Calculated properties

When the gas-phase oxidative addition Rh(hfac)(CO) + CH₄ -> RhH(hfac)(CH₃)(CO) (hfac = hexafluoroacetylacetonate) (hfac: hexafluoroacetylacetonate) is calculated with transition-state theory with Eckart tunneling on PW6B95-D3(BJ)//ωB97X-D3(BJ) (remark: the same calculation in ωB97M-V missed its lab check on rates; overstated, as the saddle lies below the reactants; may be far slower at low pressure), the log10 of the rate constant in cm³ molecule⁻¹ s⁻¹ (100 °C, high-pressure limit) is -11.2, the log10 of the rate constant in cm³ molecule⁻¹ s⁻¹ (200 °C, high-pressure limit) is -11.5, the log10 of the rate constant in cm³ molecule⁻¹ s⁻¹ (300 °C, high-pressure limit) is -11.8 and the log10 of the rate constant in cm³ molecule⁻¹ s⁻¹ (400 °C, high-pressure limit) is -11.9.

We ran r2SCAN on HSE06 geometries on the aluminum-hydrogen pair (Al_Zr–Hᵢ) in monoclinic zirconia [P2₁/c] (charge -1, spin 1/2, about C1 symmetry, nucleus: Zr with 7 O at 2.05 to 2.30 Å, 5.79 Å from the atom with the most spin) (remark: hardly checked against measurements for such a metal; this charge is never the stable one; much of the isotropic part may be the PAW potential's error; the isotropic part is numerically unsure by about 3 MHz; the orbital term is left out, and may be large; the isotropic part lacks core polarization; in a test radical the isotropic part was over 25% off the all-electron value) and found that its isotropic ⁹¹Zr hyperfine coupling a is -5.03 MHz.

When a shorted capacitor of tetragonal (P4mm) BaTiO3 (001) on SrO-ended SrRuO3(001) and under Al(001) (17 cation planes thick, ending in TiO2, cubic perovskite SrRuO3 and fcc Al strained to fit the film, abrupt single-domain model, polarized away from the top interface) is calculated with RPBE on r2SCAN+rVV10 geometries (remark: not checked against measurements; an electrode reconstructed; sensitive to spin; carriers spilled into the film in r2SCAN+rVV10, so barriers and fields reflect a pinned band edge, not the interface), the out-of-plane electric field in the film (negative if it opposes the polarization) is 1.1 MV/cm.

When an O atom (bonded to 2 Ga and 1 Zn; 3.70 Å from the defect) at interstitial H (charge +1; as a hydroxyl; nearest metals Ga at 2.4 Å, Ga at 2.5 Å, Ga at 2.9 Å, Ga at 3.1 Å and Zn at 3.3 Å) in a-GaZnO (Ga:Zn = 5:1) is calculated with DFT (r2SCAN) (remark: not checked against measurements; a learned potential made the glass; without the cell's charged background, about 0.2 eV higher per unit of positive charge; with the core hole its sign may differ), the initial-state O 1s binding-energy shift (relative to its element's mean in the defect-free film) is -0.16 eV and the initial-state O 1s binding-energy shift (relative to the same atom without the defect) is 0.08 eV.

We ran HSE06 on r2SCAN geometries on an In atom (neighbours O at 2.16, 2.16, 2.18, 2.19, 2.27 and 2.42 Å; nearest metal In at 3.22 Å; 6.21 Å from the defect) at an O vacancy holding one H (charge 0; as H on metal; the missing O was bonded to 2 In and 1 Ga; nearest metals Ga at 2.1 Å, In at 2.4 Å, In at 2.8 Å, In at 3.2 Å and In at 3.5 Å) in amorphous mixed oxide of indium, gallium and zinc in the atomic proportions 10:1:1 (remark: not checked against measurements; a learned potential made the glass; it may ionize in a larger cell; this method's Ga and In couplings were 30 to 70% too small in two measured radicals; the isotropic part lacks core polarization; this form is never the stable one in HSE06) and found that its isotropic ¹¹⁵In hyperfine coupling is 98.0 MHz, its principal ¹¹⁵In hyperfine value (smallest in size) is 95.0 MHz, its principal ¹¹⁵In hyperfine value (middle in size) is 96.0 MHz and its principal ¹¹⁵In hyperfine value (largest in size) is 104 MHz.

We ran DFT (r2SCAN) on H interstitial in an amorphous In-Si mixed oxide (In:Si = 5:1 by moles of metal) (N = 155 atoms, sample 3) (remark: a learned potential made the glass; not checked against measurements) and found that its mean energy over all O sites, relative to the most stable form found (charge +1) is 0.97 eV and its standard deviation of the energy over all O sites (charge +1) is 0.44 eV.

We ran DFT (r2SCAN) on C bound to the Pt vacancy in platinum dialuminide [Fm-3m] (remark: not checked against measurements; the lowest interstitial has a host atom off its site, which may take a high barrier to reach; in the undisturbed crystal it would dissolve less, bind to vacancies more strongly and perhaps move faster) and found that its log10 of the vacancies per host atom needed to trap half of the C (100 °C) is -30.3, its log10 of the vacancies per host atom needed to trap half of the C (400 °C) is -16.7 and its log10 of the vacancies per host atom needed to trap half of the C (800 °C) is -10.4.

We ran HSE06 on r2SCAN geometries on a Ga atom (bonded to 4 O; to 5 O without the defect; 2.20 Å from the defect) at an O vacancy holding one H (charge +1; as H on metal; the missing O was bonded to 3 Ga; nearest metals Ga at 2.0 Å, Ga at 2.0 Å, Ga at 2.2 Å, Ga at 3.1 Å and Ga at 3.3 Å) in amorphous Ga2O3 (remark: such values missed their lab check; a learned potential made the glass) and found that its quadrupole coupling C_Q of ⁷¹Ga is 22.8 MHz.